First-principles data

At the DFT-PBEsol level, a (010)-oriented ZnSiPAs surface [Cc] (11.6 Å thick layer) shows a CBM depth below vacuum of 4.62 eV.

According to SCAN, a (010)-oriented Pb₃Sn₂S₅ surface [C2/m] (11.7 Å thick layer) has a CBM depth below vacuum of 3.07 eV.

According to TPSS, a sheet of CdCl2 has a CBM depth below vacuum of 3.80 eV.

According to DFT-PBE, a sheet of Al2BN3 has a CBM depth below vacuum of 2.08 eV.